Computed values

Compound & Symmetry & Case & Method & Calculated smallest direct gap [eV] \\
\hline
InGaS$_2$ & P2$_1$/m & - & HSE06 & 2.006 \\
BaScAuTe$_3$ & Cmcm & - & HSEsol & 0.993 \\
RbMgSbBr6 & P312 & (11-20) surface, 10.6 Å film & SOGGA & 2.719 \\
MoO2Cl2 & Pmc21 & - & r2SCAN+rVV10 & 2.470 \\